{"compound": "intermetallic WMoRuCu", "space_group": "Pmm2", "method": "LDA", "calculated band-gap energy [eV]": 0.00}
{"compound": "TlHTe", "space_group": "P-1", "method": "HSE06+D3", "remark": "doubtful: two programs disagree under rVV10", "lattice constant c [Å]": 10.77}
{"compound": "intermetallic ScNbMoGa", "space_group": "P4mm", "system": "under biaxial strain of +1% in the (110) plane", "method": "optB88-vdW", "mean atomic volume [Å^3/atom]": 17.8}
{"compound": "Sr2CrO2Cl2", "space_group": "I4/mmm", "method": "SevenNet-l3i5 (machine-learned potential)", "remark": "not the ground state; without LO-TO splitting", "ω_max(Γ) [cm^-1]": 600}
{"compound": "Rh2CuGe", "space_group": "Fm-3m", "method": "mBEEF", "mean atomic volume [Å^3/atom]": 12.8}
{"compound": "intermetallic TiGa2Al", "space_group": "I4/mmm", "method": "PET-OMat-S (machine-learned potential)", "bulk elastic modulus [GPa]": 94}
{"compound": "H5NCl2", "space_group": "Imm2", "method": "PBEsol+D3(BJ)", "frequency of the lowest Γ-point optical mode (negative values denote imaginary frequencies) [cm^-1]": 86.88}
{"compound": "WRu4Al3", "space_group": "I4/mmm", "system": "-2.25% uniaxial strain along [100]", "method": "HSE06", "density of states N(E) averaged over approximately EF ± 0.2 eV [states/eV per atom]": 0.201, "tension-positive uniaxial stress [GPa]": -8.832}
{"compound": "intermetallic MoIr2Cu", "space_group": "P4/mmm", "method": "PET-OMat-S (machine-learned potential)", "remark": "without LO-TO splitting", "ω_max(Γ) [cm^-1]": 234}
{"compound": "In4AlAsBi4", "space_group": "R3m", "method": "optB88-vdW", "remark": "doubtful: it includes the strain energy of another functional's geometry", "heat of formation [eV per atom]": 0.02}
{"compound": "In3AlP2As2", "space_group": "P3m1", "system": "uniaxial [1-100] strain of -4.5%", "method": "PBEsol", "remark": "without LO-TO splitting", "ω_max(Γ) [cm^-1]": 384}
{"compound": "La2Ga2O2Se3S", "space_group": "Pmc21", "method": "HSE06", "mean atomic volume [Å^3/atom]": 19.9}
{"compound": "ordered Si0.5Sn0.5", "space_group": "P-6m2", "method": "r²SCAN", "calculated band-gap energy [eV]": 0.37}
{"compound": "AuS2Cl", "space_group": "C2221", "method": "rVV10", "remark": "doubtful", "directionally averaged hole effective mass (harmonic mean) [m₀]": 0.757}
{"compound": "ZrTaNb4N6", "space_group": "P-6m2", "method": "PBEsol", "density of states N(E) averaged over approximately EF ± 0.4 eV [states/eV per atom]": 0.252, "GH [GPa]": 201.2, "Young's modulus (Voigt–Reuss–Hill average) [GPa]": 501.8, "elastic modulus C11 [GPa]": 602.0, "elastic modulus C12 [GPa]": 212.8, "elastic modulus C13 [GPa]": 172.0}
{"compound": "potassium indium gallium hydride (K2InGaH4)", "space_group": "Amm2", "method": "MACE-MPA-0 (machine-learned potential)", "heat of formation [eV per atom]": -0.21}